Simulation summary

| Formula | Space group | Theory | Result |
|---|---|---|---|
| Y<sub>2</sub>Ni<sub>9</sub>In | Cmmm, orthorhombic | r2SCAN meta-GGA | Ni–Ni nearest-neighbor distance 2.38 Å; nearest-neighbour bond length d(Ni–In) 2.50 Å; nearest-neighbour bond length d(Y–Ni) 2.79 Å |
| Ag<sub>6</sub>AlF<sub>8</sub> | P-3m1, trigonal | r2SCAN meta-GGA | nearest-neighbour bond length d(Al–F) 1.81 Å; nearest-neighbour bond length d(Ag–F) 2.33 Å |
| Sr<sub>3</sub>LaMg<sub>8</sub> | R3m, rhombohedral | r2SCAN meta-GGA | V/N 30.6 Å^3/atom |
| Sr10CuFe4O20 | I4/m | r2SCAN+U | magnetization 0.38 T; spin polarization of the density of states at the Fermi level 100 % |
| K<sub>3</sub>HCl<sub>2</sub> | P-3m1, trigonal | r2SCAN+rVV10 | energy separation ΔE to the next valence band 1.99 eV |
| Ag2PdF8 | P21/c | r2SCAN meta-GGA | electron effective mass along [010] 2.2 mₑ; effective electron mass along c* 2.5 mₑ; electron mass parallel to the a-axis 9.0 mₑ |
| BaV<sub>2</sub>O<sub>2</sub>F<sub>8</sub> | P-1, triclinic | r2SCAN+rVV10 | elastic constant C<sub>11</sub> 62.5 GPa; elastic constant C<sub>12</sub> 30.8 GPa; elastic constant C<sub>13</sub> 16.2 GPa; elastic constant C<sub>22</sub> 74.4 GPa; elastic constant C<sub>23</sub> 27.3 GPa; elastic constant C<sub>33</sub> 62.4 GPa |
| ordered PtIn<sub>0.5</sub>Al<sub>0.5</sub> | P6<sub>3</sub>/mmc, hexagonal | r2SCAN meta-GGA | bulk modulus B 161 GPa |
| Sc<sub>3</sub>Hf<sub>4</sub>Zr | Pmm2, orthorhombic | r2SCAN meta-GGA | density of states at the Fermi energy including spin-orbit interaction 0.86 per eV per atom; cohesive energy E<sub>c</sub> including the spin-orbit interaction 5.17 eV/atom |
| Co<sub>4</sub>AlGe<sub>3</sub> | R3, rhombohedral | r2SCAN meta-GGA | m(Al) -0.04 Bohr magnetons |
| C<sub>18</sub>H<sub>26</sub>N<sub>4</sub>O<sub>10</sub>S<sub>2</sub> | P-1, triclinic | r2SCAN+rVV10 | V/N 8.8 Å^3/atom |
| V<sub>15</sub>Mn | Cmmm, orthorhombic | r2SCAN meta-GGA | ρλ along the worst axis 9.85 ×10⁻¹⁶ Ω m²; current spin polarization 14 % |